We ran r²SCAN+rVV10 with HSE06 band edges on P-4m2 CdZnTe2(100) [zincblende (110)] on F-43m SiGe(110) and found that its VBM of CdZnTe2 relative to SiGe is -0.84 eV and its CBM of CdZnTe2 relative to SiGe is -0.32 eV.
When the Pa-3 PtP2(100)/Pnma LaYO3(100) interface is calculated with r²SCAN+rVV10 with HSE06 band edges, the VBM of PtP2 relative to LaYO3 is 2.53 eV and the CBM of PtP2 relative to LaYO3 is -2.07 eV.